Calculated properties

tetragonal La2CuZn4Al3 [P-4m2] / r²SCAN / Zn 3d orbital occupancy per atom 9.9 / occupied Zn 3d band center relative to the Fermi level -7.39 eV / Al 3p orbital occupancy per atom 2.9 / occupied Al 3p band center relative to the Fermi level -2.41 eV
Y2Rh2CuSi3 [Amm2] / r²SCAN / Y 4d orbital occupancy per atom 2.1 / occupied Y 4d band center relative to the Fermi level -2.61 eV / Rh 4d orbital occupancy per atom 8.4 / occupied Rh 4d band center relative to the Fermi level -3.40 eV / Cu 3d orbital occupancy per atom 9.7 / occupied Cu 3d band center relative to the Fermi level -3.71 eV